First-principles data

We ran GGA-PBEsol on the band of the antisymmetric N-C stretch of CH3 bonded to N (mixed with the rock of CH3 bonded to N; skeletal bend at Si bonded to C, two N and O; the lower in wavenumber of 2 such; one mode per cell) at the reacting site after the step O-H* + SiMe2(NMe2)2 → O-SiMe(NMe2)2* + CH4 on α-cristobalite SiO2(101) with 4.9 single silanols per nm² (1.6 nm² cell) (remark: the product may have lower forms) and found that its d_avg of the bonds involved in the stretching mode is 1.465 Å.
We ran r²SCAN+rVV10 on the band of the Ge-H stretch of GeH bonded to Ge and two Si (one mode per cell) at the reacting site after the step SbH3(g) → SbH2* + H* (at the two atoms of one dimer (bare Ge and bare Ge)) on Si (001) (2×1 phase, H-capped elsewhere) (lateral cell size 2.4 nm²) (remark: the product may have lower forms) and found that its d_avg of the bonds involved in the stretching mode is 1.541 Å and its axial component of the bond's Cartesian interatomic force constant is 15.0 eV/Å².